First-principles data

| crystal | symmetry | system | method | remark | result |
|---|---|---|---|---|---|
| triclinic Ag₂AlBTe₃Se | P1, no. 1 | - | PET-OMAD-S (machine-learned potential) | - | volume 25 Å3/atom |
| cubic MgHfRuRh | F4̄3m, no. 216 | - | rSCAN | - | volume 16 Å3/atom |
| tetragonal Mg₂ZnO₃ | I4/mmm, no. 139 | -2.4% axial strain in the [110] direction | DFT (PBEsol) | without LO-TO splitting | highest phonon wavenumber at q = 0 (without LO–TO splitting) 554 cm⁻¹ |
| FrNiH | Cmcm | on the lattice of FrPdH | hybrid DFT (HSE06) | - | lowest ω_opt(Γ) (< 0 if imaginary) 19.45 cm⁻¹ |
| CrAu4 | I4/m | - | PET-OMat-S (machine-learned potential) | not the ground state | lowest ω_opt(Γ) (< 0 if imaginary) 64.67 cm⁻¹ |
| orthorhombic HfZrSe₁₀ | Amm2, no. 38 | - | r²SCAN+D3(BJ) | - | largest normal-mode wavenumber at the simulation cell's Brillouin-zone center 308.2 cm⁻¹; mixing energy relative to ZrSe₅ and HfSe₅ in the Cmcm structure 0.071 meV/atom |
| orthorhombic BeCd₃Te₂Se₂ | Cmm2, no. 35 | - | hybrid DFT (HSE06) | - | largest normal-mode wavenumber at the simulation cell's Brillouin-zone center 411.9 cm⁻¹; mixing energy relative to BeCd₃Se₄ and BeCd₃Te₄ in the P4̄3m structure 17.76 meV/atom |
| orthorhombic CsRbCaBrI₃ | Imm2, no. 44 | in the CsRbCaClI₃ lattice | DFT (r2SCAN) | - | average high-frequency dielectric constant 2.961; polarization-averaged long-wavelength refractive index 1.721 |
| Ti3Ni | P4/mmm | - | DFT (r2SCAN) | - | basal-plane ρλ 10.35 10⁻¹⁶ Ω m²; ρ × λ parallel to the c axis 13.58 10⁻¹⁶ Ω m² |
| hexagonal LiVTe₂ | P6₃/mmc, no. 194 | biaxially strained by +1% in the (0001) plane | DFT (r2SCAN) | without LO-TO splitting | highest phonon wavenumber at q = 0 (without LO–TO splitting) 326 cm⁻¹ |
| Hf5Ta3V4 | I4mm | - | DFT (PBEsol) | - | computed band gap 0.0 eV |
| rhombohedral Pt₂Cu₃ | R3̄m, no. 166 | biaxially strained by -1.2% in the (0001) plane | MEAM (force field) | without LO-TO splitting | highest phonon wavenumber at q = 0 (without LO–TO splitting) 186 cm⁻¹ |